GGA-PBEsol gives tetragonal AuPt₃ [P4/mmm] a density of states N(E) averaged over approximately EF ± 0.2 eV of 1.493 states/eV per atom, an avg. Fermi velocity vF of 3.268 10⁵ m/s, a direction-averaged Drude plasma frequency of 6.747 eV, an intraband plasma energy for polarisation parallel to the basal plane of 6.919 eV, a Drude plasma frequency for light polarized along c of 6.388 eV and a direction-averaged ρλ of 5.468 10⁻¹⁶ Ω m².

r²SCAN predicts that rhombohedral TiGa₂CaO₆ [R3] (remark: doubtful) has an effective mass of electrons of 3.30 m_e.

PBEsol+DMFT gives monoclinic MoTa₂CN₂ [Pm] a max. long-lived d moment (PM state) of 0.061 μ_B, a maximum short-time (τ = 0) d-shell moment of 1.691 μ_B and a mass enhancement m*/m of 1.049.

GGA-PBEsol gives LiCa2SbO [P4/mmm] (remark: without LO-TO splitting) a highest Γ-point phonon frequency of 321 cm-1.